Computed values

With WC, we obtain for V3HfO6 [R-3] a calculated E_g (direct) of 1.185 eV.
Calculations on IrW [Cmmm] (+4.5% shear, axes [001] and [100]) with LDA yield a density of states N(E) averaged over approximately E_F ± 0.2 eV of 0.741 states/eV per atom and a ⟨v_F⟩ of 4.065 10⁵ m/s.
Calculations on BaCaZrTiO6 [P4mm] with PBEsol yield a calculated electronic band gap of 1.60 eV.
With PBEsol, we obtain for Zn4AuPt3 [P4/mmm] (uniaxial [100] strain of +1.5%) a density of states N(E) averaged over approximately E_F ± 0.2 eV of 0.243 states/eV per atom, an energy relative to the unstrained structure of 1.231 meV atom⁻¹ and a stress along the uniaxial loading direction (positive for tension) of 1.972 GPa.
With PBEsol, we obtain for Bi2WO6 [C2/m] (-3% biaxial strain in the (100) plane) a calculated electronic band gap of 1.87 eV.
With BEEF-vdW, we obtain for Sc3IrZn2 [I4/mmm] (+1% biaxial strain in the (001) plane) a calculated electronic band gap of 0.00 eV.
Calculations on BiAcK2Te4 [P2/m] with B3LYP yield a calculated electronic band gap of 2.44 eV.
Calculations on MnYGe2 [Cmcm] with r²SCAN (remark: not the ground state; doubtful) yield a volume per atom of 19.7 Å3/atom.
Calculations on FePbIn2Cl6 [R-3] ([11-20] axis strained by -2.4%, remaining dimensions unchanged) with PBEsol yield a mean nearest-neighbour (NN) spacing of 2.587 angstrom, a d_min(In–first shell) of 3.098 angstrom and a maximum first-shell In–neighbour separation r_max of 3.226 angstrom.
Calculations on GaHgMn2 [P4/mmm] with r²SCAN yield a density of states N(E) averaged over approximately E_F ± 0.2 eV of 0.421 states/eV per atom, a ⟨v_F⟩ of 5.984 10⁵ m/s, a spin polarization near the Fermi level of -27.39 % and a highest spin moment of any atom of 3.906 μB.
With PBEsol, we obtain for Ga3In3P2As4 [P3m1] a formation enthalpy of -0.23 eV/atom.
Calculations on Al6Cu2NiPt [P3m1] with PET-OMat-S (machine-learned potential) yield a formation enthalpy of -0.52 eV/atom.